First-principles data

* quartz (SiO2) [P3221], (V_O–V_Si) defect complex, charge -1, spin 1/2, about C1 symmetry, nucleus: O with 1 Si at 1.59 Å, with the most spin: r2SCAN on HSE06 geometries eQV_zz/h at the ¹⁷O nucleus -7.49 MHz, net unpaired spin inside the atomic Voronoi polyhedron 0.482 electrons
* monoclinic HfO2 [P21/c], Si on Hf's site next to interstitial O, charge +1, spin 1/2, about C1 symmetry, nucleus: O with 1 O at 1.32 Å, 1 Si at 1.83 Å and 1 Hf at 2.68 Å, part of the defect and with the most spin: HSE (remark: the sign means little, as η is near 1) eQV_zz/h at the ¹⁷O nucleus 12.2 MHz, electric field gradient asymmetry parameter 0.99